{"compound": "amorphous SiO₂ bearing 2.1 trimethylsiloxy (OSiMe3) groups and 2.1 OH per nm²", "system": "surface Si atom (bonded to O and 2 C, and to O of the adsorbate; 1.7 Å below the adsorbate-free surface's top heavy atom) beside reacted acetylacetone (enol) (turned into C6H11O2 (with CH3 from the slab, on Si)), coverage 0.69 per nm²", "method": "r2SCAN+rVV10", "remark": "one small patch, and a learned potential made the glass; the surface is metastable, as it has a lower form; other products may be lower", "r(Si-O) [Å]": 1.64, "Si-C bond length (min) [Å]": 1.84, "longest Si–C bond length [Å]": 1.86, "Si–O(ads) bond length [Å]": 1.65}